Calculations on the reaction [C6H5N]H* + MoO2Cl2 → [C6H5N]MoOCl2(OH)* at a full inhibitor layer of aniline (bound by aniline + OH* → C6H6N* + H2O; 3.6 per nm²) on wurtzite CoO(0001) with 5.7 bridging OH per nm² (a model of native cobalt oxide) (slab cell with a surface area of 1.40 nm²) with HSE06-D3(BJ)//r²SCAN+rVV10 (remark: not checked against measurements; other bonds change too) yield a reaction energy (from the separated reactants to the adsorbed products) of -1.61 eV.

Calculations on the reaction MoF6 → MoF6* (between the inhibitors) at a full inhibitor layer of butanal (bound by butanal → C4H7O* + ½ H2; 5.9 per nm²), less one molecule per cell, on bare Mo(110) (1.54 nm² cell) with r²SCAN+rVV10 (remark: not checked against measurements; other bonds change too) yield a reaction energy (from the separated reactants to the adsorbed products) of -3.05 eV.

With optB88-vdW//r²SCAN+rVV10, we obtain for the reaction MoO2Cl2 → MoO2Cl* + Cl* at a full inhibitor layer of aniline (bound by aniline → C6H6N* + ½ H2; 4.0 per nm²), less one molecule per cell, on Ru(0001) + (2×2)-O_hcp at θ = 1/4 (slab cell with a surface area of 1.76 nm²) (remark: not checked against measurements) a reaction energy (from the separated reactants to the adsorbed products) of -2.44 eV.

With r²SCAN+rVV10, we obtain for the reaction Ru(tmm)(CO)3 → Ru(CO)3* + tmm* (Ru(tmm)(CO)3 = tricarbonyl(trimethylenemethane)ruthenium) at a full inhibitor layer of (dimethylamino)trimethylsilane (bound by SiMe3(NMe2) → SiC5H14N* + ½ H2; 1.9 per nm²), less one molecule per cell, on clean Cu(110) surface (slab cell with a surface area of 1.08 nm²) (remark: not checked against measurements) a reaction energy (from the separated reactants to the adsorbed products) of -2.54 eV.

With HSE06-D3(BJ)//r²SCAN+rVV10, we obtain for the reaction Si2H6 → SiH3* + SiH3* on amorphous HfO2 film surface with an areal OH density of 6.7/nm² (slab cell with a surface area of 1.19 nm²) (remark: not checked against measurements; one patch of a glass that a learned potential made; other bonds change too) a reaction energy (from the separated reactants to the adsorbed products) of -0.78 eV.

With rev-vdW-DF2//r²SCAN+rVV10, we obtain for the reaction 2 C2H5S* → C4H10S* + S* at a full inhibitor layer of ethanethiol (bound by EtSH → C2H5S* + ½ H2; 5.0 per nm²) on bare TiN(100) (1.78 nm² cell) (remark: r2SCAN+rVV10 missed its lab check on layers' densities and losses; other bonds change too; the products may lie far above their lowest places) a reaction energy (to the adsorbed products) of 0.21 eV.

Calculations on the reaction Ru(tmm)(CO)3 → Ru(tmm)(CO)2* + CO (Ru(tmm)(CO)3 = tricarbonyl(trimethylenemethane)ruthenium) at a full inhibitor layer of ethanol (bound by EtOH + OH* → C2H5O* + H2O; 3.4 per nm²) on Mo native oxide, modeled as a-MoO3 with 4.1 OH/nm² (slab cell with a surface area of 1.46 nm²) with rev-vdW-DF2//r²SCAN+rVV10 (remark: not checked against measurements; a structure isn't fully relaxed; one patch of a glass that a learned potential made) yield a reaction energy (from the separated reactants to the adsorbed products) of 0.61 eV and a reaction energy (from the separated reactants to the separated products) of 0.77 eV.

Calculations on the reaction Ru(dmpd)* + H2 → RuH* + Hdmpd on AlN(0001), with NH2 on three in four of the top Al atoms and NH3 on the rest, carrying the product of N-H* + Ru(dmpd)2 → N-Ru(dmpd)* + Hdmpd (slab cell with a surface area of 1.00 nm²) with rev-vdW-DF2//r²SCAN+rVV10 (remark: not checked against measurements; a structure isn't fully relaxed; the polar slab has an unscreened field; the precursor's own reaction is doubtful; the reference surface relaxed to a lower form) yield a reaction energy (from the separated reactants to the separated products) of 3.11 eV and a desorption energy of the gaseous product of 2.61 eV.

With optB88-vdW//r²SCAN+rVV10, we obtain for the reaction Ru(EtCp)2 → RuC14H17* + H* (Ru(EtCp)2 = bis(ethylcyclopentadienyl)ruthenium) at a full inhibitor layer of (dimethylamino)trimethylsilane (bound by SiMe3(NMe2) → SiC3H9* + C2H6N*; 0.7 per nm²) on dried non-crystalline SiO2 featuring exposed, strained Si sites and free OH groups at an areal density of 1.4 nm⁻² (slab cell with a surface area of 1.45 nm²) (remark: not checked against measurements; one patch of a glass that a learned potential made; the slab has a lower form) a reaction energy (from the separated reactants to the adsorbed products) of -0.33 eV.

Calculations on the reaction Ru(PhEt)(Et-chd·H)* + H2 → Ru(Et-chd·H)(H2)* + PhEt (with further changes of bonds, with the co-reactant's H-H bond parted) on hydroxylated monoclinic ZrO2(-111), with 4.5 bridging OH per nm², carrying the product of O-H* + Ru(PhEt)(Et-chd) → O-Ru(PhEt)(Et-chd·H)* (slab cell with a surface area of 1.33 nm²) with rev-vdW-DF2//r²SCAN+rVV10 (remark: not checked against measurements; other bonds change too) yield a reaction energy (from the separated reactants to the adsorbed products) of -0.32 eV, a reaction energy (from the separated reactants to the separated products) of 0.30 eV and a desorption energy of the gaseous product of 0.62 eV.

Calculations on the reaction [C6H5N]H* + HfCl4 → [C6H5N]HfCl3* + HCl at a full inhibitor layer of aniline (bound by aniline → C6H6N* + ½ H2; 2.7 per nm²), less one molecule per cell, on clean W(110) surface (slab cell with a surface area of 1.48 nm²) with rev-vdW-DF2//r²SCAN+rVV10 (remark: not checked against measurements) yield a reaction energy (from the separated reactants to the separated products) of -0.79 eV.

Calculations on the reaction N-H* + MoCp2H2 → N-MoH2(C5H5)* + CpH (MoCp2H2 = bis(cyclopentadienyl)dihydridomolybdenum) at a full inhibitor layer of acetic acid (bound by AcOH + NH2* → C2H3O2* + NH3; 4.3 per nm²) on amorphous Si3N4 with 4.3×10¹⁴ cm⁻² NH2 and 4.3×10¹⁴ cm⁻² NH (slab cell with a surface area of 1.16 nm²) with optB88-vdW//r²SCAN+rVV10 (remark: not checked against measurements; its edge-sharing tetrahedra may be unusually reactive; one patch of a glass that a learned potential made; other bonds change too; the slab has a lower form) yield a reaction energy (from the separated reactants to the adsorbed products) of 0.90 eV and a reaction energy (from the separated reactants to the separated products) of 1.99 eV.